Simulation summary

- trigonal ordered Rb0.5K0.5ZnAs (P-3m1): PET-OMAD-S (machine-learned potential) lowest ω_opt(Γ) (< 0 if imaginary) 46.07 cm^-1
- Cd3HgZn2Te6 (Cm), +2% biaxial strain in the (100) plane: GGA-PBEsol lowest ω_opt(Γ) (< 0 if imaginary) 26.00 cm^-1